First-principles data

| formula | space group | case | theory | remark | result |
|---|---|---|---|---|---|
| coherent epitaxial Ag layer on clean TiN(100) | - | - | r²SCAN+rVV10 | this method missed its lab check on wetting | layer 1 addition energy per atom, relative to the equilibrium bulk metal (negative: wets) 0.65 eV; energy cost per atom of growing monolayer 2 from strain-free bulk metal -0.03 eV; energy cost per atom of growing monolayer 3 from strain-free bulk metal -0.08 eV; change in surface energy on adding the first monolayer, relative to the bulk metal 1.17 J m⁻²; binding energy per atom of the first monolayer relative to free atoms (positive = bound) 2.52 eV |
| Nb at the Σ13 (510) symmetric tilt grain boundary about [001] in bcc Mo | - | one impurity atom per 0.76 nm² | r²SCAN | this method missed its lab check | segregation energy at the most stable site, relative to a substitutional site in bulk Mo (negative = favorable segregation) -0.44 eV |
| amorphous SiO2 surface with an OH density of 4.1 nm⁻² | - | HfCl4 adsorbed on a full inhibitor layer of butyltrihydroxysilane (bound by Si(nBu)(OH)3 + H* → SiC4H11O2* + H2O; 2.8 per nm²), surface cell area 1.45 nm² | ωB97M-V//r²SCAN+rVV10 | not checked against measurements; one patch of a glass that a learned potential made; the slab has a lower form | adsorption energy for molecular (undissociated) adsorption, negative if favourable -1.83 eV |
| gaseous Fe(CO)4(PH3) | - | name: tetracarbonyl(phosphine)iron | r²SCAN-D4//ωB97X-D3(BJ) | not checked against measurements | vertical photodetachment energy of the anion (loosely associated fragments) 3.22 eV |
| a-InGaZnO4 (cooling rate 3 K/ps) | - | O atom (neighbours Ga at 1.80 Å (which has 4 O), Zn at 1.91 Å (4 O), In at 2.21 Å (5 O); 3.5 Å from the defect) at an O vacancy holding one H (charge -1; as H on metal; the missing O was bonded to 2 In and 1 Ga; nearest metals Ga at 1.5 Å, In at 1.8 Å, In at 2.3 Å, Zn at 3.1 Å and Zn at 3.2 Å) | LAK ΔSCF on r²SCAN geometries | not checked against measurements; a learned potential made the glass; it may ionize in a larger cell; metals trap two of the electrons, and in HSE06 such forms are almost never as stable as charge +1; without the cell's charged background, about 0.2 eV higher per unit of positive charge | O 1s XPS binding energy shift vs. the mean over O atoms in the defect-free film -0.31 eV |
| AlAs | No. 216 | extrinsic Frank partial, b = 1/3⟨111⟩, ξ = ⟨110⟩, SF plane (111), best core geometry from the search, dipole configuration under periodic boundary conditions, core spacing 19 Å | r²SCAN | not checked against measurements; the cell has little or no gap, so it may not be converged | smallest Al-As bond distance at the Al core 2.38 angstrom; longest Al–As bond length in the Al dislocation core 2.64 angstrom; shortest Al-Al bond length at the Al core 2.61 angstrom; d_max(Al–Al) at the Al core 2.70 angstrom |
| gaseous SnF2Cl⁻ | - | singlet, anion of: chlorodifluorotin | ωB97X-D3(BJ) | - | harmonic frequency ω_1 (of 6 modes, lowest first) 127 cm⁻¹; harmonic frequency ω_2 (of 6 modes, lowest first) 146 cm⁻¹; harmonic frequency ω_3 (of 6 modes, lowest first) 190 cm⁻¹; harmonic frequency ω_4 (of 6 modes, lowest first) 280 cm⁻¹; harmonic frequency ω_5 (of 6 modes, lowest first) 497 cm⁻¹; harmonic frequency ω_6 (of 6 modes, lowest first) 520 cm⁻¹ |
| reaction of [VOF2(OH)(H2O)2] with HF in water to give [VOF3(H2O)2] and H2O | - | - | ωB97M-V/SMD//B3LYP-D4 with no outer waters | not checked against measurements, and ωB97M-V/SMD's mean absolute error on binding constants is 8.1 log units | log_10 K (25 °C) 4.2; standard-state reaction Gibbs free energy (25 °C) -23.9 kJ/mol |
| Ir(CH2CHCH2)(CO)2(a) → Ir(CO)2(a) + CH2CHCH2(a) on the iridium (111) surface | - | - | harmonic transition-state theory on optB88-vdW//rev-vdW-DF2 | the same calculation in rev-vdW-DF2 missed its lab check on barriers | log10(kf/s⁻¹) at 200 °C 5.1; log10(kf/s⁻¹) at 300 °C 6.5; log10(kf/s⁻¹) at 400 °C 7.5; log10 of the backward rate constant in site⁻¹ s⁻¹ at 300 °C and unit coverages 5.2 |
| Ru(0001) with an adatom | - | reaction Ru(hfac)2* + Hhfac(g) → Ru(hfac)3* + 0.5 H2(g) at the added Ru atom (originally bonded to 3 Ru), 1.57 nm² cell | r²SCAN+rVV10 | not checked against measurements; crowded by its periodic images; its electronic state is in doubt | ligand-uptake reaction energy -1.44 eV |
| the gas-phase reaction NbOI3 → NbOI2 + I | - | - | a collision-limit estimate on PBE0-D3(BJ) | not checked against measurements | common logarithm of an upper bound on the high-pressure-limit rate constant in s⁻¹ at 200 °C -14.9; common logarithm of an upper bound on the high-pressure-limit rate constant in s⁻¹ at 300 °C -9.2; common logarithm of an upper bound on the high-pressure-limit rate constant in s⁻¹ at 400 °C -5.3 |
| GaN(10-10), with one F on each top Ga and one H on each top N | - | etch step *GaF + *N + HF(g) + H2O(g) → *GaF-F + *N-H + H2O(g) (HF splitting its H-F bond over GaF and N, with H2O as the proton's relay), 0.99 nm² supercell | transition-state theory on r²SCAN+rVV10 | not checked against measurements | base-10 logarithm of the forward rate constant in s⁻¹ at 25 °C, with the adsorbed state as the initial state -24.7; base-10 logarithm of the forward rate constant in s⁻¹ at 250 °C, with the adsorbed state as the initial state -9.4; base-10 logarithm of the forward rate constant in s⁻¹ at 600 °C, with the adsorbed state as the initial state -1.3 |
| bilayer WSe2 (0° twist, sliding from AbA BcB to AbA CaC) | - | +1% equibiaxial strain, bottom-up stacking notation, uppercase anions | optB86b-vdW | not checked against measurements | a (fixed at the monolayer value for the given strain) 3.330 angstrom; change in electrostatic potential difference across the slab (vacuum above minus vacuum below) 109.0 mV; half the magnitude of the change in 2D out-of-plane polarization on switching 0.483 pC/m; C11 (2D, monolayer) 116.6 N/m; C12 (2D, monolayer) 21.5 N/m |
| α-Al2O3 | No. 167 | C_{O}, defect charge +3, electron spin 1/2, point symmetry ~C1 | DD-PBE0 on HSE06 geometries | - | net spin magnetization summed over all Al sites 0.10 electrons; net spin magnetization summed over all C sites 0.63 electrons; net spin magnetization summed over all O sites 0.27 electrons |
| an extra Bi atom in amorphous SiO2 | - | charge 0, mean over cells | DD-PBE0 on r²SCAN geometries | not checked against measurements; a learned potential made the glass; charge or spin leaves the guest in some cells | overall barrier to travel 10 Å from the most stable position 2.30 eV |
| an isolated pair of neutral Ga and Rh atoms | - | lowest electronic state found, spin-unrestricted | scalar-relativistic LDA | unlike r2SCAN's | number of excess majority-spin electrons at a distance of 0.3 Å 2 |